| Crystal | Case | Method | Remark | Ideal coercive field from the steepest point of the switching energy profile, forward [MV/cm] | Intrinsic E_c from the steepest slope of the path (backward) [MV/cm] |
|---|---|---|---|---|---|
| B-doped wurtzite GaN with B on 16.7% of cation sites | (0001) film at +2% biaxial strain, one quasi-random Ga40B8N48 cell, uniform polarization reversal through the layered hexagonal structure | r²SCAN | the same calculation in r2SCAN+rVV10 missed its lab check; real films switch at far lower fields | 35.7 | 34.4 |
| polar orthorhombic (Pca21) ZrO2 with Ce on 6.25% of the cation sites | (001) film at +1% biaxial strain, one quasi-random Zr30Ce2O64 cell, uniform polarization reversal with oxygen crossing the cation planes, through Pbcm | r²SCAN | the same calculation in r2SCAN+rVV10 missed its lab check; real films switch at far lower fields | 14.2 | 14.3 |